Calculated properties

We ran RPBE on Zr impurity at the bcc-Mo Σ13(431)[-111] STGB (one solute atom per 1.01 nm²) (remark: only its sign in r2SCAN was checked against measurements) and found that its Rice-Wang change in the work of separation per solute atom (negative if embrittling) (solute at its most stable site on either fracture surface) is -0.10 eV.

When a Zn atom (with a share of the trapped electrons; neighbours O at 1.95, 1.98 and 2.06 Å; nearest metal In at 2.75 Å; 2.77 Å from the defect) at interstitial H (charge -1; as a hydroxyl; nearest metals Zn at 2.4 Å, Zn at 2.5 Å, Zn at 2.8 Å, Zn at 2.8 Å and Zn at 2.8 Å) in amorphous In-Zn-O with In:Zn = 1:1 is calculated with r²SCAN (remark: such values missed their lab check; a learned potential made the glass; it may ionize in a larger cell; metals trap two of the electrons, and in HSE06 such forms are almost never as stable as charge +1), the quadrupole coupling C_Q of ⁶⁷Zn is 28.8 MHz and the field-gradient asymmetry η is 0.14.

We ran LAK on r²SCAN geometries on an O atom (neighbours Ga at 1.87 Å (which has 5 O), In at 2.08 Å (4 O), In at 2.21 Å (5 O); 1.61 Å from the defect) at an O vacancy (charge +2; the missing O was bonded to 2 In, 1 Ga and 1 Zn; nearest metals In at 2.1 Å, Ga at 2.4 Å, In at 2.7 Å, Zn at 2.7 Å and In at 3.5 Å) in amorphous In-Ga-Zn-O (In:Ga:Zn = 2:1:1) (remark: such values missed their lab check; a learned potential made the glass) and found that its quadrupole coupling C_Q of ¹⁷O is 4.50 MHz and its field-gradient asymmetry η is 0.53.

When a 5-atom Sn cluster on α-cristobalite SiO2(101) with 2.4 OSiMe3 and 2.4 OH per nm² (lowest form found, unreacted with the surface) is calculated with rev-vdW-DF2 (remark: the same calculation in r2SCAN+rVV10 missed its lab check; an atom lies within the surface; may include a change of the surface itself; includes the cost of raising sunken adatoms to the surface), the binding energy per atom against isolated adatoms (positive if bound) is 1.96 eV and the energy to detach one atom as an isolated adatom is 2.60 eV.

When a C atom (in CHO2; bonded to H and 2 O) of reacted HCOOH (split into CHO2 (on Hf) and H (on O)) on hydroxylated (001) face of monoclinic-phase HfO2 bearing 7.6 bridging OH groups per square nanometer (coverage 0.95 per nm²) is calculated with r²SCAN ΔSCF on r²SCAN+rVV10 geometries (remark: its lab check passed, but had no case like this; other products may be lower; less sure, as electrons probably drifted into a level that the hole pulls down), the core-level C 1s binding energy (from the vacuum level of the adsorbate-free surface, calibrated to one measured line) is 293.66 eV.

We ran PBE0-D3(BJ) on r²SCAN+rVV10 geometries on the reaction Si-CH3 + HBr → Si-Br + CH4 of one molecule with one Si-CH3 bond in carbon-doped oxide (SiCOH) with one CH3 per Si (amorphous Si22C22O33H66 model) (at one 1.84 Å bond picked as typical, with the attacked Si bonded to O at 1.63, O at 1.63, O at 1.63 and C at 1.84 Å, and the leaving C to 3 H and 1 Si at angles of 111°, 111° and 111° to the bond) (remark: the glass is a bond-switching model) and found that its calculated gap of the cell at Γ (before the molecule comes) is 7.65 eV, its calculated gap of the cell at Γ (with the molecule beside it, before it reacts) is 7.55 eV, its calculated gap of the cell at Γ (at the transition state) is 5.57 eV and its calculated gap of the cell at Γ (in the product) is 7.57 eV.

When the product complex of the gas-phase abstraction In(CH3)3 + NH2 → In(CH2)(CH3)2 + NH3 (doublet) is calculated with ωB97M-V//ωB97X-D3(BJ) (remark: not checked against measurements), the enthalpy at 298 K relative to the separated reactants is -87.8 kJ/mol.

We ran r²SCAN with half a core hole on an O atom (neighbours Zn at 1.96 Å (which has 4 O), Zn at 1.98 Å (4 O), Zn at 2.01 Å (4 O), In at 2.20 Å (6 O); 2.57 Å from the defect) at an O vacancy (charge 0; the missing O was bonded to 1 Ga and 3 Zn; nearest metals Ga at 1.4 Å, Zn at 1.7 Å, Zn at 2.0 Å, Zn at 2.2 Å and In at 2.9 Å) in amorphous In-Ga-Zn-O (In:Ga:Zn = 1:1:2) (1 eV broadening, energy scale calibrated to ZnO's measured peak) (remark: such values missed their lab check; a learned potential made the glass) and found that its onset of the O K-edge absorption (where the cross-section reaches 0.25 Mb) is 531.60 eV, its centroid of the O K-edge absorption (over 528 to 548 eV) is 539.03 eV, its peak energy of the O K-edge absorption (1st of 3 peaks) is 533.7 eV, its peak energy of the O K-edge absorption (2nd of 3 peaks) is 541.4 eV and its peak energy of the O K-edge absorption (3rd of 3 peaks) is 543.2 eV.

We ran r²SCAN on O interstitial at the Si-core 90° basal Shockley partial dislocation in SiC [P63mc, no. 186] (4H polytype, Burgers vector 1/3⟨1-100⟩, line along ⟨11-20⟩, glide plane (0001), core structure: glide set, with the single-period reconstruction, one defect per 12.3 Å of line) (remark: not checked against measurements) and found that its transition level above the bulk valence band (0/-2, in the bulk) is 2.03 eV.

When solid Mn(C14H23)2 (C14H23 has SMILES CC(C)c1cc(C(C)C)c(C(C)C)[cH-]1) (molecular crystal, space group P-1, 1 formula unit per primitive cell) is calculated with rev-vdW-DF2, the lowest optical phonon wavenumber at Γ is 31 cm-1.

We ran r²SCAN-D4//ωB97X-D3(BJ) on the gas-phase silylation Ni(Me-amd)2 + Si2H6 → Ni(Me-amd)(SiH3) + SiH3N(C(CH3)(NCH3))(CH3) (Me-amd: N,N'-dimethylacetamidinate) (remark: not checked against measurements; the saddle lies below the separated products; a far lower saddle may exist) and found that its activation enthalpy at 298 K (from separated reactants, triplet path) is 33.4 kJ/mol.

When interstitial H in amorphous In-Ga-Sn-Zn oxide (In:Ga:Sn:Zn = 2:1:1:2) (145-atom sample no. 4) is calculated with HSE06 + transition-state theory with r²SCAN prefactors (remark: a learned potential made the glass; the activation energy is too high, to judge by measurements on In-Ga-Zn oxides), the log10 of the defect's diffusivity in cm²/s (charge +1, at 100 °C) is -18.4, the log10 of the defect's diffusivity in cm²/s (charge +1, at 200 °C) is -14.8, the log10 of the defect's diffusivity in cm²/s (charge +1, at 300 °C) is -12.5 and the log10 of the defect's diffusivity in cm²/s (charge +1, at 400 °C) is -10.8.

When an O atom (bonded to 3 Ga; 3.69 Å from the defect) (the higher in shift of 2 such) at interstitial H (charge +1; as a hydroxyl; nearest metals Zn at 2.3 Å, Ga at 2.4 Å, Zn at 2.5 Å, Ga at 2.7 Å and Ga at 3.2 Å) in amorphous Ga-Zn-O with Ga:Zn = 2:1 is calculated with r²SCAN (remark: not checked against measurements; a learned potential made the glass; includes a lasting rearrangement of the glass; without the cell's charged background, about 0.2 eV higher per unit of positive charge; with the core hole its sign may differ), the initial-state O 1s binding-energy shift (relative to its element's mean in the defect-free film) is 0.60 eV and the initial-state O 1s binding-energy shift (relative to the same atom without the defect) is 0.06 eV.

When an O atom (bonded to 1 H at 1.05 Å and 2 Al at 1.77 to 1.81 Å; bonded to the added H; 0.6 Å into the amorphous Al2O3 from the interface) at an O vacancy with added H (charge +3; 0.6 Å into the amorphous Al2O3 from the interface) in a stack of Al2O3 on SiO2 (both amorphous) is calculated with HSE06 ΔSCF (remark: atoms' shifts narrowly missed their lab check; one small model of the interface; includes a wider rearrangement of the stack; atoms move off their sites; the passivant doesn't stay bonded at the defect), the core-level O 1s binding-energy shift (relative to the mean line inside the amorphous Al2O3 without the defect) is 3.55 eV.

When a Cl atom (bonded to W; Cl-W 2.31 Å) of intact adsorbed WCl6 on uncovered (111) face of iridium (coverage 0.98 per nm²) is calculated with PBEsol ΔSCF on r²SCAN+rVV10 geometries (remark: its lab check passed, but had no case like this; at best metastable, as a reacted form is lower), the core-level Cl 2p3/2 binding energy (from the Fermi level, calibrated to one measured line) is 197.97 eV.

We ran r²SCAN on an In atom (neighbours O at 2.02, 2.04, 2.08 and 2.12 Å; nearest metal In at 3.31 Å; 2.71 Å from the defect) at an O vacancy (charge +1; the missing O was bonded to 2 In, 1 Ga and 1 Zn; nearest metals Zn at 1.9 Å, Ga at 2.0 Å, In at 2.5 Å, In at 2.7 Å and Ga at 3.2 Å) in amorphous In-Ga-Zn oxide (In:Ga:Zn = 4:1:1) (remark: a learned potential made the glass; the structure isn't a minimum in HSE06; this form is never the stable one in HSE06) and found that its net s spin on the atom (in its PAW sphere) is -0.001 electrons, its net p spin on the atom (in its PAW sphere) is -0.001 electrons and its net d spin on the atom (in its PAW sphere) is 0.000 electrons.